According to r2SCAN+rVV10, Bi₂In₂La in P6₃/mmc, no. 194 has a formation energy from the elements of -0.4 eV atom⁻¹. According to DFT-r2SCAN, RhZn₇ in Fm-3m, no. 225 has a relative mass loss Δm/m0 for the first Zn removal step of 17.5 %. At the DFT-r2SCAN level, Mg₃MnTe₄ in I-42m, no. 121 shows a highest magnetic moment on any atom of 4.43 Bohr magnetons, a μ_0M_s of 0.00 T and an energy of the lowest non-ferromagnetic order relative to the ferromagnetic state of -2 meV per magnetic atom. At the r2SCAN+rVV10 level, γ-In₂Se₃ shows a theoretical band-gap energy of 1.5 eV. Experiment gives it a band gap of 1.81 eV (γ). According to DFT-HSE06, AlSb₃Sr₃ in Cmce, no. 64 has a theoretical minimum direct band gap of 1.05 eV. In experiments on AlSb3Sr3 (Cmce), the band gap is 0.7 eV. According to PBEsol+DMFT at 600 K with a fixed double counting, CMn₃Si in R-3m, no. 166 has a DMFT magnetic-ion character of the band-edge states (lesser of the two edge values, 0 if there is no gap or a broad band defines it) of 0.00 % and a DMFT lasting moment m averaged over the Mn sites of 1.89 Bohr magnetons. According to r2SCAN+rVV10, Ag₂GaInSe₂Te₂ in C2, no. 5 has a crystallographic density Dx of 5.86 g/cc, a signed distance to the hull of all other phases (positive above) of 24 meV/atom and an atomisation energy per atom of 3.20 eV atom⁻¹. At the DFT-PBEsol level, the (10-1) surface plane of C₂Nb₂Zr in C2/c, no. 15 shows a surface energy of 2.1 J m-2.